Computed values

compound; case; theory; remark; C_Q (e²qQ/h) of ⁶⁷Zn [MHz]; asymmetry ηQ of the quadrupole coupling tensor
amorphous phase of InGaZnO4 (3 K/ps quench); "Zn atom (neighbours O at 1.85, 1.90 and 2.02 Å; H at 1.66 Å; nearest metal Zn at 2.81 Å; 1.62 Å from the defect) at an O vacancy holding one H (charge -1; as H on metal; the missing O was bonded to 1 In, 1 Ga and 2 Zn; nearest metals Zn at 1.6 Å, Zn at 1.9 Å, Ga at 2.2 Å, In at 2.6 Å and Ga at 3.0 Å)"; r2SCAN meta-GGA; "such values missed their lab check; a learned potential made the glass; metals trap two of the electrons, and in HSE06 such forms are almost never as stable as charge +1"; -27.3; 0.28